According to r2SCAN+U, Co₂F₆Sr (P-31m) has a rigidity modulus of 26 GPa and a Young modulus of 69 GPa.

At the DFT (r2SCAN) level, CuGeAsSe (R3m) shows a rigidity modulus of 32 GPa and a Young modulus of 83 GPa.

At the DFT (r2SCAN) level, rock-salt AsSc (Fm-3m) shows a rigidity modulus of 61.3 GPa and a Young modulus of 151 GPa.

At the r2SCAN+rVV10 level, In8SbAs7 (F-43m) shows a rigidity modulus of 27 GPa and a Young modulus of 71 GPa.